Computed values

* the gas-phase dissociative electron attachment e⁻ + ZrH3Cl → ZrH3 + Cl⁻: CCSD(T)//ωB97X-D3(BJ) (remark: not checked against measurements) Eth (thermochemical, 0 K) 1.77 eV
* Si(001) 2×1 surface without co-adsorbates, reaction I* + H* → HI(g) (recombinative desorption) at the two atoms of one dimer (Si-I and Ge-H), 2.36 nm² supercell: rev-vdW-DF2//r2SCAN+rVV10 (remark: r2SCAN+rVV10 missed its lab check on barriers; no saddle was found) E_act 2.26 eV
* splitting of surface-bound CHNH into surface-bound CNH and one hydrogen adatom on the nickel/silicon-terminated (010) face of NiSi (b the shortest axis, c the longest): optB88-vdW//rev-vdW-DF2 (remark: not checked against measurements) energy change of the surface reaction, each species adsorbed on its own 0.59 eV
* amorphous Al2O3 with 7.2×10¹⁴ OH/cm², reaction O-[C3H9Si]* + Hf(NMe2)4 → O-Hf(NMe2)3* + [C3H9Si]NMe2 (Hf(NMe2)4 = tetrakis(dimethylamido)hafnium) at a full inhibitor layer of (dimethylamino)trimethylsilane (bound by SiMe3(NMe2) + H* → SiC3H9* + C2H7N; 2.7 per nm²), less one molecule per cell,, at a gas pressure of 10 Pa, in a 1.11 nm² simulation cell: transition-state theory on rev-vdW-DF2//r2SCAN+rVV10 (remark: not checked against measurements; one patch of a glass that a learned potential made; the slab has a lower form; with estimated vibrations) lg(k/s⁻¹) for the reaction starting from the adsorbed state, 250 °C -4.2
* the gas-phase dissociation InMe2(CH2SiMe3) → InMe2 + CH2SiMe3: r2SCAN-D4//ωB97X-D3(BJ) (remark: not checked against measurements) bond dissociation energy (BDE) at 0 K 2.50 eV
* amorphous Al2Ca, melt-quenched, atoms at rest: LDA + Kubo-Greenwood on PBEsol geometries (remark: the same calculation in r2SCAN missed its lab check on glasses; a learned potential made the glass) ρ0 164 micro-ohm cm
* gaseous LiMe, name: methyllithium: B2GP-PLYP-D3(BJ)//ωB97X-D3(BJ) (remark: not checked against measurements) VIE 7.43 eV, adiabatic ionization energy 6.75 eV, vertical electron affinity (VEA) 0.28 eV
* H_i in a-In-Zn-O (In:Zn = 1:5), structure 5, 150 atoms per cell: HSE06 hybrid DFT (remark: a learned potential made the glass; the activation energy is too high, to judge by measurements) activation energy for long-range migration out of the deepest trap site, charge +1 1.23 eV
* Pca21 Sr:HfO2 (6.25% Sr on the cation sublattice, 3.12% compensating V_O on the O sublattice, dopants filling adjacent (001) cation planes in sequence), fully relaxed Hf30Sr2O62 supercell: DFT-LDA (remark: not checked against measurements) B_VRH 212 GPa, Hill shear modulus, GH 100 GPa
* bare Cu(111) surface, C atom (bonded to 3 H and N; one of 3 alike) of intact adsorbed NMe3, surface coverage 1.14 nm⁻²: RPBE ΔSCF on r2SCAN+rVV10 geometries (remark: its lab check passed, but had no case like this) C 1s BE (vs. EF, one-point calibration to experiment) 285.70 eV
* a-SiO2 with OH coverage of 4.1 nm⁻², C atom (in a molecule with no bond to the surface; bonded to 3 H and C) of intact adsorbed EtOH, surface coverage 0.69 nm⁻²: r2SCAN ΔSCF on r2SCAN+rVV10 geometries (remark: its lab check passed, but had no case like this; one small patch, and a learned potential made the glass; the surface is metastable, as it has a lower form) C 1s binding energy (referenced to the vacuum level of the adsorbate-free surface, calibrated to one measured line) 290.27 eV
* hafnium silicate (HfSiO4) (#141), antisite silicon on the hafnium sublattice (Si_Hf), charge +1, spin 1/2, about C1 symmetry, nucleus: O with 1 Si at 1.57 Å and 1 Hf at 2.05 Å, 2.57 Å from the atom with the most spin: HSE06 hybrid DFT (remark: a lower, rearranged state exists) ¹⁷O A-tensor eigenvalue of smallest magnitude 2.84 MHz, ¹⁷O principal hyperfine coupling constant (middle by magnitude) 3.14 MHz, ¹⁷O principal hyperfine coupling constant (largest in magnitude) -45.8 MHz, core correction A1c to the ¹⁷O Fermi-contact hyperfine coupling 13.6 MHz